Calculated properties

formula  symmetry  functional  mixing energy relative to Cs<sub>2</sub>SeS<sub>2</sub> and Cs<sub>2</sub>TeS<sub>2</sub> in the Cmc21 structure [meV per atom]
ordered Cs2Te0.5Se0.5S2  Cm, No. 8  vdW-DF-cx  1.007